{"formula": "TiVMoMn", "sg": "F-43m", "xc": "r2SCAN meta-GGA", "saturation magnetisation μ_0M_s [T]": 0.30, "spin polarization P at the Fermi energy [%]": -66}
{"formula": "PtAlTeO6", "sg": "P4_2nm", "xc": "HSE06 hybrid DFT", "computed VBM–CBM gap [eV]": 0.00}
{"formula": "Y2Ga4Al3", "sg": "Cmce", "xc": "r2SCAN meta-GGA", "g(EF) [per eV per atom]": 0.31}
{"formula": "ScAlV2O6", "sg": "P1", "xc": "r2SCAN+U", "number of electrons in occupied 2p states per O atom": 5.0, "normalized first moment of the occupied O 2p projected density of states about the VBM [eV]": -4.43}